First-principles data

IrGe4 (space group Ccce), (001) surface, 5.7 Å film | HSE06 hybrid DFT | work function 4.2 eV
orthorhombic Fe2 Pt3 (space group No. 43), (010) surface, slab thickness = 12.9 Å | MS-PBEl (remark: doubtful: the cells may differ in a second way, such as a distortion that only some of them made, so their differences needn't come from the stated change) | net magnetic moment 1.5 μB/atom
monoclinic La1 Lu1 Si8 Y6 (space group No. 8) | r2SCAN meta-GGA | transverse speed of sound in a polycrystal 3.514 km/s | elastic Debye temperature 411.8 K
half-Heusler TiRhSb (space group No. 216) | r2SCAN meta-GGA | lattice constant a 6.105 Å; vs experiment: a = 6.088 Å (MgAgAs type)
tetragonal C2 Cu1 Rb1 (space group No. 131), Sr replacing Rb (SrRb), substitution level 1/8 | r2SCAN+D4 | substitution energy -0.7 eV
tetragonal Al2 Ca1 Rh2 (space group No. 127) | DFT (PBEsol) | lowest optical phonon at the zone centre (negative if imaginary) -29.00 cm⁻¹
Ti2Pd2In (space group P4/mbm), (100) surface, 11.0 Å film | SOGGA (remark: doubtful: it includes the strain energy of another functional's geometry) | surface energy 2.1 J/m2
tetragonal Al1 La2 Mg1 (space group No. 123), neutral Mg-on-Al antisite (MgAl), 32-atom simulation cell, with respect to the elemental phases | r2SCAN+SOC (remark: doubtful: it includes the strain energy of another functional's geometry) | formation energy 0.5 eV
orthorhombic Ni6 Pt5 V1 (space group No. 71), neutral Pt vacancy (Vac_Pt) (site 3 of 3), 36-atom simulation cell, with respect to the elemental phases | TM (remark: doubtful: it includes the strain energy of another functional's geometry) | formation energy 2.6 eV
CsHO (space group Pnma), (100) surface, 11.0 Å film | HISS+SOC | ionization energy 5.1 eV
tetragonal Br4 Cu1 Ga1 (space group No. 82) | DD-r2SCANH | computed widest gap near the Fermi level 4.880 eV | computed gap between filled and empty levels 4.880 eV
orthorhombic Au1 Ga1 Sn1 Zr1 (space group No. 47) | HISS | density of states within about 0.4 eV of the Fermi level 0.351 states/eV per atom
tetragonal Ni2 V3 (space group No. 139) | DFT (PBEsol) | volume 12 Å³/atom
Rb5Cl4I (space group I4/mmm) | r2SCAN meta-GGA | volume 40 Å³/atom
AgTe3I (space group Pmna), S substituting for Te (3-fold site), 1 in 24 | r2SCAN+D3(BJ) (remark: doubtful: it includes the strain energy of another functional's geometry) | substitution energy 0.0 eV
tetragonal Al2 Si1 Te1 (space group No. 122) | DFT (PBEsol) | computed widest gap near the Fermi level 0.917 eV | computed gap between filled and empty levels 0.917 eV
S3 Se5 Sn2 V2, neutral S vacancy (Vac_S) (site 1 of 3) in a sheet, supercell of 36 atoms | HSE06 hybrid DFT (remark: doubtful) | computed widest gap near the Fermi level 0.886 eV
tetragonal ordered AlP0.8Sb0.2 (space group No. 82) | HSE06 hybrid DFT | formation energy -0.6 eV/atom
Zr2NiAsP (space group P63/mmc) | r2SCAN meta-GGA | lattice constant a 3.793 Å | lattice constant c 13.43 Å | density 6.891 g/cm³ | mean distance to the nearest neighbour 2.490 Å | shortest distance between two atoms 2.190 Å
tetragonal Cu1 In2 Pd9 (space group No. 123), neutral Cu-on-Pd antisite (CuPd) (site 2 of 4), 24-atom simulation cell, with respect to the elemental phases | PET-MAD-S 1.6 (machine-learned potential) | formation energy 0.3 eV
rhombohedral Cl4 Cu1 Li3 (space group No. 160), (11-20) surface, slab thickness = 9.5 Å | DFT (PBEsol) | electron affinity 2.6 eV
triclinic Ag1 Au5 In6 Sn3 (space group No. 1), Ga replacing In (GaIn) (site 1 of 6), substitution level 1/12 | DFT (PBEsol) | density of states within about 0.4 eV of the Fermi level 0.341 states/eV per atom
monoclinic Cd4 Cs2 K1 Rb1 Sb4 (space group No. 12) | PET-MAD-S 1.6 (machine-learned potential) | formation energy -0.5 eV/atom
tetragonal In1 Ir2 Nb2 (space group No. 127) | r2SCAN meta-GGA | density of states within about 0.2 eV of the Fermi level 0.497 states/eV per atom
CaNi2In2 (space group I4/mmm), (100) surface, 6.5 Å film | HSE06 hybrid DFT | density of states within about 0.2 eV of the Fermi level 0.362 states/eV per atom
monoclinic Ba1 O3 Pd1 (space group No. 12), (100) surface, slab thickness = 19.5 Å | MS0 | ionization energy 4.0 eV
tetragonal Cu1 Pt4 (space group No. 87), (110) surface, slab thickness = 12.9 Å | v2-sregTM | computed band gap 0.0 eV
tetragonal In1 Se4 Sn3 (space group No. 123), (110) surface, slab thickness = 14.8 Å | DFT-LDA (remark: doubtful: the k-mesh, or the interpolation on it, may be too coarse) | density of states within about 0.2 eV of the Fermi level 0.255 states/eV per atom
Mg3Y3IrPt2 (space group P31m) | HSE12s | density of states within about 0.4 eV of the Fermi level 0.572 states/eV per atom
tetragonal Ga4 Sc1 Ta2 (space group No. 139) | MACE-MPA-0 (machine-learned potential) (remark: without LO-TO splitting) | highest zone-center phonon frequency 199 cm-1
hexagonal Al1 Cu3 Ti2 (space group No. 194), Sn replacing Al (SnAl), substitution level 1/6 | MACE-MPA-0 (machine-learned potential) | substitution energy 0.5 eV
tetragonal F3 Li2 Rb1 (space group No. 139), (100) surface, slab thickness = 5.8 Å | GW (G₀W₀@r2SCAN) (remark: doubtful) | computed smallest direct gap 9.845 eV